Calculated properties

PBEsol+DMFT at 600 K with a fixed double counting predicts that Ta4Fe4Ru4Al3Sn (space group P-43m) (double counting: fixed, bands: pbesol, kelvin: 600) has a relative DMFT spectral weight of the magnetic ions at the poorer gap edge (taken as 0 for no gap or a gap set by a wide band) of 0.00 %.
r2SCAN+rVV10 predicts that the (11-1) surface of Mg2(CH2O2N)(BO3) (space group C2) has a surface formation energy of 0.72 J/m^2.
r2SCAN+U predicts that VBiO3 (space group P21/c) has a largest local moment of 1.53 μ_B, a saturation magnetic polarisation J_s of 0.00 T and an energy advantage of parallel spin alignment over the best alternative arrangement of -2 meV per magnetic atom.
DFT (r2SCAN) gives InCuCa2GeAs (space group P21/m) a ρ_calc of 5.17 g/cc, a cohesive energy E_c of 3.53 eV/atom and a Fermi-level density of states of 0.225 per eV per atom.
DFT (r2SCAN) gives A15 Ti3Sb a largest local moment of 0.59 μ_B, a saturation magnetic polarisation J_s of 0.42 T, a Fermi-level spin polarization magnitude of 3 % and an energy advantage of parallel spin alignment over the best alternative arrangement of 13.1 meV per magnetic atom.
HSE06+D3 predicts that TaInS4 (space group P2/c) has a magnetic moment of 0.00 Bohr magnetons per atom.
r2SCAN+U gives WNi2O5 (space group Cc) a largest local moment of 1.68 μ_B, a saturation magnetic polarisation J_s of 0.00 T and an energy advantage of parallel spin alignment over the best alternative arrangement of -9 meV per magnetic atom.
DFT (r2SCAN) gives the (0001) EuRbS2 surface (space group R-3m) a work function of 1.80 eV.